Calculated properties

CuGeF₅ (#71)
functional: HSE
theoretical E_g (direct): 1.56 eV
theoretical band-gap energy (incl. SOC): 1.51 eV
theoretical direct band gap with SOC: 1.53 eV